DFT results

When TiSi3C4 [R3m] is calculated with r²SCAN, the net magnetization is 0.00 μB per atom. We ran HSE06 on Zn4AsS2Cl [I-4] and found that its calculated electronic band gap is 2.56 eV. When Ta3TeBr7 [P3m1] is calculated with the study of doping limits (r²SCAN+rVV10, against HSE06's band edges), the p-type pinning level E_pin − E_VBM is -0.15 eV and the n-type Fermi-level pinning position below the conduction band edge is -0.01 eV. When AgCu3I4 [R3m] is calculated with r²SCAN, the crystal density is 5.75 g/cm³, the formation energy with respect to competing phases is 30 meV atom⁻¹ and the atomization energy per atom is 2.66 eV per atom. When Ba2SrVO4N [P21/c] is calculated with r²SCAN, the bulk modulus B is 78 GPa. We ran r²SCAN on LaCuSi [I41md] and found that its E_f is -0.65 eV per atom. When MnFeNi4Rh2 [P4mm] is calculated with r²SCAN, the volume per atom is 12.0 Å3/atom. We ran r²SCAN on TiO2 [P21/c] and found that its bulk modulus B is 226 GPa. When TiO2 (tetragonal) is measured, the bulk modulus is 206 GPa (polycrystal, 293 K). When Ba32Y15IrO48F16 [Cm] is calculated with HSE06, the calculated fundamental gap including spin–orbit effects is 3.09 eV. We ran r²SCAN on Y2Zr5N8 [C2/m] and found that its E_f is -1.85 eV per atom. When MgZn4Te5 [P3m1] is calculated with HSE06, the calculated electronic band gap is 2.29 eV. We ran r²SCAN on Ta3V4Sn3C5 [R3m] and found that its E_f is -0.43 eV per atom.